First-principles data

At the r²SCAN level, lead incorporated on the molybdenum sublattice in W$_{4}$Mo (space group I4/m, tetragonal) (1/5 substitution) shows an electronic density of states near the Fermi level (within about 0.4 eV) of 0.441 states/eV per atom.
According to LDA, CuAlGe (space group F-43m, cubic) (remark: doubtful: it includes the strain energy of another functional's geometry) has an E$_{f}$ of -0.12 eV atom⁻¹.